First-principles data

At the r²SCAN level, Y$_4$Ir$_3$Au [P4/mmm, tetragonal] (+1% uniaxial strain along [100]) (remark: doubtful) shows an electronic DOS in a window of about ±0.2 eV centered on the Fermi energy of 0.419 states/eV per atom.

According to DFT-LDA, Hf3NiN [Cmcm] has a calculated VBM–CBM gap of 0.00 eV.